Simulation summary

compound; system; method; remark; vacuum-referenced valence-band maximum (VBM) of the slab [eV]; lowest unoccupied state of the slab, referenced to the vacuum level [eV]
H-saturated Si(111) (one H bonded to each top Si atom) after 3.5 HF per nm² have been adsorbed; 1.15 nm² surface cell; r2SCAN+rVV10; "a rebuilt layer, which a real surface needn't reach; this method missed its lab check on level shifts"; -5.46; -4.05